Formula	Symmetry	System	Method	Result
RbMnZnAs2	Pnma	(001) surface	r²SCAN	WF 3.5 eV
CuGeLaNa2Si4Sr3Zn4 (0001)	R3m	-	r²SCAN+rVV10	E_surf 0.2 J m⁻²
In4IrSr (001)	Pmma	-	r²SCAN	WF 3.1 eV
GeLa2SrTe2	P-3m1	-	r²SCAN+rVV10	density 5.65 g cm⁻³; energy relative to competing phases 15 meV/atom; atomisation energy per atom 4.91 eV atom⁻¹
BCPSi	P3m1	-	r²SCAN+rVV10	elastic shear modulus 172 GPa; tensile modulus 398 GPa
F8S	C2/m	-	DD-r²SCANH	calculated electronic band gap 12.2 eV
Ag8HfHg3Se8Sn3TcTe8	C2	-	r²SCAN+rVV10	maximum on-site magnetic moment 3.10 Bohr magnetons; magnetic polarization J 0.00 T; min(E_non-FM) − EFM -70 meV per magnetic atom
La2O7Zr2 pyrochlore	-	-	r²SCAN	calculated electronic band gap 4.5 eV
Mg17Ni18RhO36	P-1	-	r²SCAN+U	formation energy from the elements -2.1 eV atom⁻¹
Al4BaSi2Zn	R-3m	-	r²SCAN	elastic shear modulus 40 GPa; tensile modulus 99 GPa
Co6GeSc12	Im-3	-	r²SCAN	formation energy from the elements -0.3 eV atom⁻¹
La4N2F	P-3m1	-	PBEsol	density 6.84 g cm⁻³; energy relative to competing phases 23 meV/atom; density of states at the Fermi level 0.63 per eV per atom
Ba6V3SbO16	R3m	-	HSE06	calculated Eg^SOC 5.41 eV
KNb8O14	P2/m	(011) surface	the study of adsorption in HSE06+D4 (starting from r²SCAN's structures)	HSE06-D4 adsorption energy of CO -1.11 eV
GeOs5Ti4	R-3m	-	r²SCAN	magnetic moment 0.0 μ_B/atom
Al3C3Y	R3m	neutral aluminum-site vacancy	r²SCAN	change in total supercell magnetisation on introducing a vacancy 0.00 Bohr magnetons
Sc3RhS6	F222	-	r²SCAN+rVV10	calculated Eg^dir 1.32 eV
Al2MoOs3	P-3m1	-	r²SCAN	magnetic moment 0.0 μ_B/atom
anti-CdI2-type OTi2	-	-	r²SCAN	bulk modulus K 198 GPa
InO(OH)	Pmn21	(010) surface	r²SCAN	ionization potential (IP) 5.5 eV
TiTa4N5	P-62m	(10-15) surface	r²SCAN	WF 3.9 eV
As14Mo3Te14W4	P3	-	HSE06	calculated Eg^dir 1.30 eV; calculated Eg^SOC 0.92 eV
As2Ge3Te6	P63mc	-	rev-vdW-DF2	volume 28 Å^3/atom
AlNbRh2 (102)	P4/mmm	sites: 1	RPA, on RPBE's structures	adsorption energy ΔE_ads of H at the random-phase approximation (RPA) level -0.97 eV